(100) orthorhombic perovskite calcium manganite surface, 5.3 Å film; LAK (remark: not the ground state; doubtful: it includes the strain energy of another functional's geometry); surface energy per unit area 1.2 J/m^2
(11-20) rhombohedral SnGeSeTe surface [R3m], 19.1 Å film; PBEsol (remark: doubtful: it includes the strain energy of another functional's geometry); surface energy per unit area 0.4 J/m^2
(11-20) trigonal GaAlN2 surface [P3m1], 6.3 Å film; revPBE (remark: doubtful: it includes the strain energy of another functional's geometry); surface energy per unit area 1.9 J/m^2
(11-20) rhombohedral Al2AsBi surface [R3m], 8.5 Å film; PBEsol; surface energy per unit area 0.5 J/m^2
(11-20) trigonal PtSeTe surface [P3m1], 9.8 Å film; PBE (remark: doubtful: it includes the strain energy of another functional's geometry); surface energy per unit area 0.9 J/m^2
(010) orthorhombic Fe3Ni surface [Cmmm], 3.9 Å film; PET-OMat-S (machine-learned potential); surface energy per unit area 2.3 J/m^2
pilsenite (Bi4Te3) [R-3m], (11-20) surface, 11.1 Å film; SevenNet-l3i5 (machine-learned potential); surface energy per unit area 0.3 J/m^2
(010) orthorhombic Ti3MoN2 surface [Imm2], 8.3 Å film; MACE-MPA-0 (machine-learned potential); surface energy per unit area 1.9 J/m^2
(11-20) trigonal SrGeMoO6 surface [P312], 5.2 Å film; PET-OMat-S (machine-learned potential); surface energy per unit area 0.4 J/m^2
(100) monoclinic Hf5ZrN6 surface [C2/m], 20.3 Å film; PBEsol; surface energy per unit area 1.7 J/m^2
(11-20) rhombohedral B2AsSb surface [R3m], 7.1 Å film; PET-OMAD-S (machine-learned potential); surface energy per unit area 1.3 J/m^2
(001) C49 hafnium disilicide surface [Cmcm], 9.1 Å film; MACE-MPA-0 (machine-learned potential); surface energy per unit area 1.8 J/m^2
(11-20) trigonal Ta6C2N surface [P312], 5.4 Å film; PBE; surface energy per unit area 3.4 J/m^2
(11-20) trigonal Ga2NAs surface [P3m1], 7.1 Å film; PBEsol+D3(BJ) (remark: doubtful: it includes the strain energy of another functional's geometry); surface energy per unit area 0.6 J/m^2
(010) monoclinic Al4P2AsSb surface [Cm], 6.1 Å film; PET-OMat-S (machine-learned potential); surface energy per unit area 0.7 J/m^2
MgHg4S5 [I-4m2], (100) surface, 6.2 Å film; MACE-MPA-0 (machine-learned potential); surface energy per unit area 0.3 J/m^2
(10-11) ilmenite-type lithium niobate surface [R-3], 8.7 Å film; PBE; surface energy per unit area 0.6 J/m^2
La2PtAlSi2 [Imm2], (100) surface, 8.5 Å film; MACE-MPA-0 (machine-learned potential); surface energy per unit area 1.1 J/m^2
InGaPSb [P3m1], (11-20) surface, 6.4 Å film; SevenNet-0 (machine-learned potential); surface energy per unit area 0.3 J/m^2
(100) orthorhombic Ga2AlAsSb2 surface [Imm2], 8.6 Å film; PBE+D3(BJ) (remark: doubtful: it includes the strain energy of another functional's geometry); surface energy per unit area 0.7 J/m^2
Co2Cu [C2/m], (001) surface, 11.3 Å film; MEAM (force field); surface energy per unit area 1.6 J/m^2
(11-20) rhombohedral GaAlNAs surface [R3m], 7.1 Å film; PET-OMat-S (machine-learned potential); surface energy per unit area 0.1 J/m^2
FeCo2Si [Fm-3m], (110) surface, 7.8 Å film; PBE (remark: doubtful: it includes the strain energy of another functional's geometry); surface energy per unit area 1.9 J/m^2
(11-20) rhombohedral WRu surface [R-3m], 5.5 Å film; PBE (remark: doubtful: it includes the strain energy of another functional's geometry); surface energy per unit area 2.8 J/m^2
Cd3S2Se [P3m1], (11-20) surface, 8.5 Å film; LDA (remark: doubtful: it includes the strain energy of another functional's geometry); surface energy per unit area 0.5 J/m^2
(100) monoclinic HfWO4 surface [P21], 14.9 Å film; PBE; surface energy per unit area 1.1 J/m^2
LiBC5 [Amm2], (010) surface, 3.8 Å film; PET-OMAD-S (machine-learned potential); surface energy per unit area 3.7 J/m^2
(010) monoclinic NiAgCu2 surface [P21/m], 6.6 Å film; EAM (force field); surface energy per unit area 1.4 J/m^2
(100) tetragonal Pb4SnSe5 surface [I4/mmm], 8.5 Å film; PET-OMAD-S (machine-learned potential); surface energy per unit area 0.3 J/m^2
Ir2Pd3 [Immm], (001) surface, 13.6 Å film; MACE-MPA-0 (machine-learned potential); surface energy per unit area 1.7 J/m^2
(001) monoclinic Ir2SbAsS2 surface [P21], 17.7 Å film; r2SCAN (remark: doubtful: it includes the strain energy of another functional's geometry); surface energy per unit area 1.3 J/m^2
(10-10) w-boron nitride surface, 11.1 Å film; PBE+D2 (remark: doubtful: it includes the strain energy of another functional's geometry); surface energy per unit area 2.6 J/m^2